Computed values

r2SCAN + T-matrix and Boltzmann transport gives a substitutional F impurity at the O site in baddeleyite-type hafnium oxide (orientation average for 1×10²⁰ defects per cm³ of charge +1 on 3-coordinated O sites, excluding phonon scattering by free carriers) (remark: this method missed its lab check on dopants that give free carriers; the host's anharmonic force constants fit less well than usual) a lattice thermal conductivity at 300 K (with only the defect's mass change) of 13.0 W/(m K). PBEsol (partly with r2SCAN force constants) + T-matrix and Boltzmann transport predicts that a substitutional Fe impurity at the C site in 3C-silicon carbide (1×10²⁰ defects per cm³, +1 charge state, spin 1/2, Fe relaxed to an interstitial-like position next to its vacated site, excluding scattering by free carriers) (remark: the same calculation in r2SCAN missed its lab check on dopants that give free carriers; the defect's scattering is probably a little low; leaves out scattering by the defect's spin or reorientation; may not be converged in the phonon mesh; from a small supercell, whose images affect the defect strongly; rough, as it relaxed to another structure than r2SCAN's; that move may be an artifact of one k-point; sensitive to a small gap between the defect's levels) has a lattice thermal conductivity at 300 K (free paths limited by boundaries to 20 nm) of 24.7 W/(m K), a lattice thermal conductivity at 300 K (free paths limited by boundaries to 100 nm) of 44.9 W/(m K) and a lattice thermal conductivity at 300 K (free paths limited by boundaries to 1000 nm) of 66.6 W/(m K). HSE06 (partly with r2SCAN force constants) + T-matrix and Boltzmann transport predicts that the H interstitial in alpha-gallium oxide (+1 charge state, 1 × 10²⁰ defects per cm³, excluding scattering by free carriers, isotropic average) (remark: the same calculation in r2SCAN missed its lab check on dopants that give free carriers; the defect's scattering is probably a little low) has a lattice thermal conductivity at 300 K (with only the defect's force-constant change, as if it had no mass) of 13.9 W/(m K). PBEsol (partly with r2SCAN force constants) + T-matrix and Boltzmann transport gives a substitutional Ga impurity at the Al site in cubic aluminum antimonide (neutral point defects, number density 1·10²⁰ cm⁻³) (remark: the same calculation in r2SCAN missed its lab check) a lattice thermal conductivity at 300 K (free paths limited by boundaries to 20 nm) of 4.68 W/(m K), a lattice thermal conductivity at 300 K (free paths limited by boundaries to 100 nm) of 10.6 W/(m K) and a lattice thermal conductivity at 300 K (free paths limited by boundaries to 1000 nm) of 21.3 W/(m K). PBEsol (partly with r2SCAN force constants) + T-matrix and Boltzmann transport gives S on P's site in zinc-blende BP [F-43m] (charge +1, no free-carrier scattering, 1e20 defects/cm³) (remark: the same calculation in r2SCAN missed its lab check on dopants that give free carriers) a lattice thermal conductivity at 300 K (with only the defect's mass change) of 494 W/(m K) and a lattice thermal conductivity at 300 K (with only the defect's force-constant change) of 477 W/(m K). r2SCAN + T-matrix and Boltzmann transport predicts that Ru on Al's site in wurtzite AlN [P63mc] (charge +1, no free-carrier scattering, 1e20 defects/cm³, averaged over directions) (remark: this method missed its lab check on dopants that give free carriers; the defect's scattering is probably a little low) has a lattice thermal conductivity at 300 K (free paths limited by boundaries to 20 nm) of 28.8 W/(m K), a lattice thermal conductivity at 300 K (free paths limited by boundaries to 100 nm) of 58.3 W/(m K) and a lattice thermal conductivity at 300 K (free paths limited by boundaries to 1000 nm) of 87.9 W/(m K). HSE06 (partly with r2SCAN force constants) + T-matrix and Boltzmann transport predicts that a substitutional Cu impurity at the Al site in sapphire (alumina) (charge state -2, off-center Cu, free-carrier scattering neglected, defect concentration 1×10²⁰ cm⁻³, directionally averaged) (remark: the same calculation in r2SCAN missed its lab check on dopants that give free carriers; the defect's scattering is probably a little low; may not be converged in the phonon mesh) has a lattice thermal conductivity at 300 K (free paths limited by boundaries to 20 nm) of 10.5 W/(m K), a lattice thermal conductivity at 300 K (free paths limited by boundaries to 100 nm) of 16.0 W/(m K) and a lattice thermal conductivity at 300 K (free paths limited by boundaries to 1000 nm) of 22.7 W/(m K). HSE06 (partly with r2SCAN force constants) + T-matrix and Boltzmann transport gives Cl on C's site in C [Fd-3m] (charge +2, 1 unpaired electron, no free-carrier scattering, 1e20 defects/cm³) (remark: the same calculation in r2SCAN missed its lab check on dopants that give free carriers; leaves out scattering by the defect's spin or reorientation; from a small supercell, whose images affect the defect strongly; the force constants are rough) a lattice thermal conductivity at 300 K (free paths limited by boundaries to 20 nm) of 61.2 W/(m K), a lattice thermal conductivity at 300 K (free paths limited by boundaries to 100 nm) of 151 W/(m K) and a lattice thermal conductivity at 300 K (free paths limited by boundaries to 1000 nm) of 269 W/(m K).